{"compound": "near-interface Ga dangling bond with three N back-bonds at Si₃N₄/GaN(1-100)", "system": "d_int = 0.6 Å (in GaN, from interface #1)", "method": "r2SCAN meta-GGA", "remark": "one site in one model; shallow levels aren't counted", "stable charge across the gap of GaN [e]": 1}
{"compound": "α-GaN", "system": "Ca_{Ga}–Be_{Ga}, lowest-energy structure taken separately for each charge", "method": "HSE06 hybrid DFT", "remark": "the pair may not be bound; not checked against measurements", "relaxation volume (charge -2, Fermi level at the valence band top) [Å³]": 4.7, "relaxation volume (charge -2, Fermi level at the conduction band bottom) [Å³]": -7.5, "slope of the formation energy with tensile biaxial strain in the (001) plane (charge -2, Fermi level at the valence band top) [meV/%]": -93, "slope of the formation energy with tensile strain under uniaxial stress along [100] (charge -2, Fermi level at the valence band top, minimum over orientations) [meV/%]": -37, "slope of the formation energy with tensile strain under uniaxial stress along [100] (charge -2, Fermi level at the valence band top, maximum over orientations) [meV/%]": -20}
{"compound": "beta-Si₃N₄", "space_group": "#176", "system": "Naᵢ defect, [defect] = 1×10²⁰ cm⁻³, q = +1, ignoring scattering from mobile carriers", "method": "r²SCAN + T-matrix and Boltzmann transport", "remark": "this method missed its lab check on dopants that give free carriers; the defect's scattering is probably a little low; this method makes the pure crystal's conductivity far too high; rough, as an atom is too loosely held to be harmonic", "lattice thermal conductivity at 300 K (perpendicular to c) [W/(m K)]": 104, "lattice thermal conductivity at 300 K (along c) [W/(m K)]": 240}
{"compound": "Ta-on-Hf substitutional defect near the amorphous HfO₂/amorphous SiO₂ heterointerface", "system": "0.1 Å into the amorphous HfO2 from interface 2, at a site bonded to 7 O, Fermi level at the VBM of amorphous HfO2, against bcc Ta and hcp Hf", "method": "HSE06 hybrid DFT", "remark": "one site in one model; includes a wider rearrangement of the stack; a hybrid's energy for a metal is a doubtful reference; not checked against measurements", "formation energy (charge +1) [eV]": -1.13, "formation energy (charge 0) [eV]": 3.23, "formation energy (charge -1) [eV]": 7.19}
{"compound": "Ge–O scission by OH⁻(aq) in the Ge(OH)₃-OSiH₃ cluster representing the oxide of SiGe", "system": "6 additional explicit H₂O, etchant at 1 mol L⁻¹, associative reaction path", "method": "ωB97M-V/C-PCM//B3LYP-D4", "remark": "this method missed its lab check; the change with temperature is unreliable", "log10 of the Eyring rate per bond in s⁻¹ (80 °C, 1 mol/L of etchant)": 7.7}
{"compound": "hydroxylated (0001) face of wurtzite-phase ZnO with bridging OH at an areal density of 5.6 nm⁻²", "system": "band of the bend of OH bonded to three Zn (the lower in wavenumber of 2 such; one mode per cell) at the reacting site before the step O-H* + HfCl4 → O-HfCl3* + HCl, 1.1 nm² surface cell", "method": "DFT (PBEsol)", "remark": "not checked against measurements; the slab has an unscreened polarization field; less sure, as it couples to atoms that were held", "infrared intensity (per cell, field normal to the surface) [km/mol]": 0.0}
{"compound": "amorphous InZnO_x (In/Zn = 5/1)", "system": "O atom (bonded to 4 In; 3.22 Å from the defect) at an O vacancy holding one H (charge -1; as H on metal; the missing O was bonded to 3 In; nearest metals In at 1.7 Å, In at 1.9 Å, In at 2.3 Å, Zn at 3.0 Å and In at 3.8 Å)", "method": "LAK on r²SCAN geometries", "remark": "such values missed their lab check; a learned potential made the glass; it may ionize in a larger cell; metals trap two of the electrons, and in HSE06 such forms are almost never as stable as charge +1", "quadrupole coupling C_Q of ¹⁷O [MHz]": 1.49}
{"compound": "a-SiO₂ at a surface coverage of 4.1 OH/nm²", "system": "reaction O-Si(NCO)3* + H2O → O-Si(NCO)2(OH)* + HNCO (co-reactant's ligand exchange; following O-H* + Si(NCO)4 → O-Si(NCO)3* + HNCO; the grafted Si is bonded to one O of the surface), cell area 1.45 nm²", "method": "r²SCAN+rVV10", "remark": "one patch of a glass that a learned potential made", "highest occupied level of the slab (after the step, with any gaseous product gone, relative to vacuum) [eV]": -8.06, "lowest unoccupied level of the slab (after the step, with any gaseous product gone, relative to vacuum) [eV]": -1.75, "change in the cell's outward dipole (after the step, with any gaseous product gone, from the surface before the step) [e Å]": 0.22}
{"compound": "N3≡Ga• dangling bond near the SiO₂/GaN polar-face interfaces", "system": "0.7 Å into the GaN from interface 1, the Ga face, (0001), of GaN against SiO2, total charge 0, reaction: Ga• + HF → Ga-F + H", "method": "r²SCAN+rVV10", "remark": "one path at one site in one model; not checked against measurements", "reaction energy from separated reactants to separated products [eV]": 0.50}
{"compound": "vacancy-compensated Gd-doped ZrO₂ in the antipolar Pbca structure, 12.5% Gd on cation sites, 3.12% V_O on O sites", "system": "coherent with the (001) plane of the polar phase at -2% biaxial strain, in its own most stable orientation, one SQS supercell (Zr₂₈Gd₄O₆₂)", "method": "DFT (PBEsol)", "remark": "not checked against measurements", "energy relative to the monoclinic film [meV per formula unit]": -15.7}
{"compound": "gas-phase exchange reaction between SiH[N(CH₃)₂]3 and GeH₄ to form SiH₂[N(CH₃)₂]2 + GeH₃N(CH₃)₂", "method": "r²SCAN-D4//ωB97X-D3(BJ)", "remark": "not checked against measurements", "activation enthalpy at 298 K (from separated reactants, singlet path) [kJ/mol]": 127.8}
{"compound": "AlN(0001), with NH2 on three in four of the top Al atoms and NH3 on the rest", "system": "Al atom (bonded to 3 C, and to N of the surface) of intact adsorbed AlEt3, coverage 1.00 per nm²", "method": "HSE06 ΔSCF on r²SCAN+rVV10 geometries", "remark": "its lab check passed, but had no case like this; the slab has an unscreened polarization field; the slab's own field lowers the top's lines by roughly 0.55 eV against the substrate's; its calibration, in a metal, may not carry over", "core-level Al 2p3/2 binding energy (from the vacuum level of the adsorbate-free surface, calibrated to one measured line) [eV]": 76.06}
{"compound": "one carbon atom introduced into the amorphous Ti₄₂C₁₇N₄₁ structure", "system": "zero-point energy omitted, average of the model structures", "method": "RPBE on rescaled r²SCAN geometries", "remark": "not checked against measurements; the glass itself settled at a site, which makes this unsure; a most stable site has a host atom moved to another place, and a lower one may have been missed; a learned potential made the glass", "solution energy at the most stable site (per atom, from diamond) [eV]": 0.18}
{"compound": "bare (100) surface of TiN", "system": "ordered monolayer of the alcohol C10H5F17O (R-OH → RO* + ½ H2, R = 1H,1H,2H,2H-perfluorodecyl), grafting density 3.74 molecules/nm², 2 per simulation cell", "method": "r²SCAN+rVV10 on rev-vdW-DF2 geometries", "remark": "not checked against measurements", "reaction energy per molecule (from the uncoated surface and the gas, negative if favourable) [eV]": -2.28, "work function of the uncoated surface [eV]": 2.78}
{"compound": "clean rutile TiO₂(110)", "system": "ordered monolayer of the carboxylic acid C8H8O2 (R-COOH → RCOO* + H*, R = benzyl, H* on a surface anion), grafting density 5.23 molecules/nm², 2 per simulation cell", "method": "r²SCAN+rVV10 on rev-vdW-DF2 geometries", "remark": "this kind of calculation missed its lab check; sensitive to the slab's thickness; such changes were mostly too negative; not every molecule is bonded to the surface; protons moved, so the layer isn't quite the equation's product", "change in work function on coating (the step in the vacuum level, with no band bending) [eV]": -1.90}
{"compound": "BaF₂ (111)", "system": "reaction Ba(CO)* + 2 F* → Ba vacancy + BaF2(CO)(g) at a top Ba atom (originally bonded to 7 F), 1.48 nm² supercell", "method": "HSE06-D3(BJ)//r²SCAN+rVV10", "remark": "not checked against measurements", "desorption energy of the etch product [eV]": 5.86}
{"compound": "Ni", "space_group": "Fm-3m", "system": "free-standing 1.1 nm thick (110) film, 9 atomic layers, 300 K, current along [1-10]", "method": "DFT (PBEsol)", "remark": "not checked against measurements", "ballistic conductance per width [G₀/nm]": 22.7, "ballistic conductance per cross-sectional area [×10¹⁵ S/m²]": 1.60, "ratio to the bulk's ballistic conductance per area": 0.840, "ratio to the bulk's conductivity (at the same constant relaxation time)": 0.799, "share of the ballistic conductance in the majority spin channel [%]": 35}
{"compound": "baddeleyite (ZrO₂)", "system": "As_{O} defect, O site type: 4 × Zr at mean 2.21 Å, spin polarization 1 μB at q = +4 and 0 μB at q = +3", "method": "DD-r²SCAN", "remark": "it has rearranged away from the named sites; one charge is never the lowest (negative U); the host also self-traps holes; such barriers missed their lab check, and real ones can be far lower", "classical capture barrier from the configuration-coordinate curves (hole capture at charge +3) [eV]": 0.41, "Marcus capture barrier (hole capture at charge +3) [eV]": 0.36}
{"compound": "4H-SiC", "system": "O_{C}–Mg_{Si}, 4H polytype, charge +1, spin 1/2, on the hexagonal site of C and the quasi-cubic site of Si, about C1 symmetry, nucleus: C with 4 Si at 1.88 to 1.90 Å, 2.89 Å from the atom with the most spin, the lower in isotropic coupling's size of 2 such", "method": "HSE06 hybrid DFT", "principal ¹³C hyperfine value (smallest in size) [MHz]": 7.12, "principal ¹³C hyperfine value (middle in size) [MHz]": 7.24, "principal ¹³C hyperfine value (largest in size) [MHz]": 27.1, "core-polarization part of the isotropic ¹³C hyperfine coupling [MHz]": -7.14}
{"compound": "W on Ga's site near the interface of amorphous Al2O3 on β-Ga2O3(-201)", "system": "interface 1, 0.3 Å deep in β-Ga₂O₃", "method": "r2SCAN meta-GGA", "remark": "one site in one model", "transition level above valence band of β-Ga2O3 (+3/+2) [eV]": 1.94, "transition level above valence band of β-Ga2O3 (+2/+1) [eV]": 2.84}
{"compound": "InP (F-43m) with 6.25% of the In atoms replaced by Ca (1.2×10²¹ cm⁻³)", "system": "neutral dopant repeated periodically, cell clamped at the dopant-free r2SCAN+rVV10 lattice, SO coupling ignored", "method": "HSE06 on r²SCAN geometries", "remark": "this method missed its lab check", "theoretical change in the band gap (undoped host with as many holes in jellium) [eV]": -0.009, "rise of the absorption edge (undoped host with as many holes in jellium) [eV]": 0.531, "optical effective mass (undoped host with as many holes in jellium) [m_e]": 0.523, "unscreened plasma energy (undoped host with as many holes in jellium) [eV]": 1.80}
{"compound": "ZrHfO₄", "space_group": "#7", "system": "C_{O}–Al_{Hf}, polar orthorhombic phase, Hf and Zr in alternate (001) planes, charge 0, spin 1/2, on the O site with 2 Hf and 1 Zr at a mean 2.11 Å, about C1 symmetry, nucleus: O with 1 Hf at 2.03 Å and 2 Zr at 2.04 to 2.13 Å, 3.06 Å from the atom with the most spin", "method": "HSE06 hybrid DFT", "principal ¹⁷O hyperfine value (smallest in size) [MHz]": -8.18, "principal ¹⁷O hyperfine value (middle in size) [MHz]": -8.21, "principal ¹⁷O hyperfine value (largest in size) [MHz]": -14.0, "core-polarization part of the isotropic ¹⁷O hyperfine coupling [MHz]": 1.28}
{"compound": "freestanding Hf₀.₅Zr₀.₅O₂ membrane with (100) faces and 6 cation layers, derived from the polar oIII polymorph (Pca2_1)", "system": "polar axis c, Hf and Zr in alternate planes, 1×2 cell, bare, doped with 1 Y for Hf and 1 interstitial H per 51 Å² cell, dopants in the outermost cation layer at the face with the lower vacuum level before doping", "method": "r²SCAN+rVV10", "remark": "this method missed its lab check; the doped film is only metastable; the doped film is only metastable with the dopants in the middle", "segregation energy from the film's middle (negative if favorable) [eV per Y]": -1.694}
{"compound": "bare Cu(111)", "system": "one impact of a neutral 50 eV Ar atom, incident along the normal, on a line that passes 1.39 Å from Cu at the top and 1.43 Å from Cu at the top, slab at 0 K, at the moment of the greatest force on the projectile", "method": "r²SCAN molecular dynamics", "remark": "one trajectory, not a mean", "force on the projectile [eV/Å]": 48.8, "distance from the projectile to the nearest Cu atom [Å]": 1.45, "depth of the projectile (below the host's highest atom, negative above it) [Å]": 0.82, "kinetic energy of the projectile [eV]": 1.74}